Simulation summary

Within PET-OMat-S+D3(BJ) (machine-learned potential), CdZn5Te6 in R3m (remark: without LO-TO splitting) is found to have a highest optical phonon frequency at Γ of 200 1/cm.
Within r²SCAN, CdZn3Si2O8 in R-3m (remark: without LO-TO splitting) is found to have a highest optical phonon frequency at Γ of 833 1/cm.
orthorhombic nickel monogermanide in Pnma (biaxial ε∥ = +1.6%, (010) plane) was studied in MACE-MPA-0 (machine-learned potential) (remark: without LO-TO splitting), where its highest optical phonon frequency at Γ equals 247 1/cm.
Within GGA-PBEsol, NaLiTa2S4 in P-3m1 (remark: without LO-TO splitting) is found to have a highest optical phonon frequency at Γ of 437 1/cm.
SrGaAs in P3m1 was studied in GGA-PBEsol (remark: without LO-TO splitting), where its highest optical phonon frequency at Γ equals 190 1/cm.
V3Ni2 in I4/mmm was studied in r²SCAN (remark: without LO-TO splitting), where its highest optical phonon frequency at Γ equals 315 1/cm.
Within GGA-PBEsol, K2TlCl3 in Immm (+1.5% biaxial strain in the (100) plane, other dimensions held) (remark: without LO-TO splitting) is found to have a highest optical phonon frequency at Γ of 135 1/cm.
Within HSE, Ag7Sn in Fm-3m (remark: without LO-TO splitting) is found to have a highest optical phonon frequency at Γ of 158 1/cm.